Simulation summary

Q: What does PBEsol give for a (11-20) slab of TiNbInC (P-6m2) (4.7 Å thick) (remark: doubtful)?
A: The density of states within about 0.2 eV of the Fermi level is 0.557 states/eV per atom.

Q: What does PBEsol give for a (010) surface slab of FeNiB2 (thickness ≈ 7 Å, indices referred to the ordered cell, Co substituted for the outermost Fe)?
A: The density of states within about 0.2 eV of the Fermi level is 0.549 states/eV per atom, the spin polarisation near the Fermi level is -10.91 % and the largest spin moment on one atom is 0.786 μB.